When RuF adsorbed on NH-precovered Ru(0001) with 9.8 NH per nm² (slab area 1.02 × 10⁻¹⁴ cm² per cell) is calculated with rev-vdW-DF2, the adsorbate net charge from Bader charge analysis is -0.08 e, the ΔΦ_ads is 0.76 eV and the highest harmonic vibrational frequency of the adsorbate is 516 cm^-1.
When AlHMe2 adsorbed on bare Ir(111) (associative (non-dissociative) adsorption at 0.98 nm⁻²) is calculated with r²SCAN+rVV10 (remark: at best metastable, as a reacted form is lower in r2SCAN+rVV10), the Q_Bader(adsorbate), net is 0.14 e and the change in work function on adsorption (ΔΦ) is -0.69 eV.
When adsorbed SiBr(CH3)2 on Mo(110) is calculated with rev-vdW-DF2 (remark: some starts fell apart, so it may be short-lived), the adsorbate net charge from Bader charge analysis is -0.53 e, the adsorption-induced work function shift Δφ for a surface area of 1.12 nm² per adsorbate is -0.18 eV and the highest harmonic vibrational frequency of the adsorbate is 3013 cm^-1.
We ran rev-vdW-DF2 on Co(cyclo[C(CHCH3)CHCHCHCH])(EtCp) adsorbed on Si-terminated CoSi2(111) precovered with 16.1 Si per nm² (1.49 nm² cell) and found that its adsorbate net charge from Bader charge analysis is -0.83 e, its ΔΦ_ads is -1.03 eV and its highest harmonic vibrational frequency of the adsorbate is 3150 cm^-1.
When C2 adsorbed on Al/Ir-terminated IrAl(110) is calculated with rev-vdW-DF2, the adsorbate net charge from Bader charge analysis is -1.43 e, the adsorption-induced work function shift Δφ for a surface area of 1.02 nm² per adsorbate is 0.07 eV and the highest harmonic vibrational frequency of the adsorbate is 1593 cm^-1.
We ran r²SCAN+rVV10 on SiPh(OMe)3 adsorbed on Si(100)-(2×1), with one OH and one H on each dimer, and every OH on the same side of the row (associative (non-dissociative) adsorption at 0.42 nm⁻²) and found that its Q_Bader(adsorbate), net is 0.06 e and its vacuum level shift upon adsorption is -0.45 eV.
We ran rev-vdW-DF2 on Si-terminated TiSi(210) (lattice constants b < c < a) with adsorbed SiCl3 and found that its adsorbate net charge from Bader charge analysis is -0.77 e, its adsorption-induced work function shift Δφ for a surface area of 0.97 nm² per adsorbate is 0.52 eV and its highest harmonic vibrational frequency of the adsorbate is 490 cm^-1.
When benzotriazole adsorbed on hydroxylated monoclinic ZrO2(-111), with 4.5 bridging OH per nm² (associative (non-dissociative) adsorption at 0.75 nm⁻²) is calculated with r²SCAN+rVV10 (remark: at best metastable, as a reacted form is lower in r2SCAN+rVV10; a bond of the surface opens), the Q_Bader(adsorbate), net is -0.01 e and the vacuum level shift upon adsorption is -0.48 eV.